DFT results

Compound & Case & Method & Lowest direct QP gap from one-shot GW on HSE06 with spin-orbit interaction included [eV] & Smallest vertical gap relative to the band gap E$_g$, both from HSE06-based G₀W₀ with spin-orbit effects included [eV] \\
\hline
calcite-type ScBO$_3$ & start: HSE06 & G0W0@HSE06 & 8.16 & 0.00 \\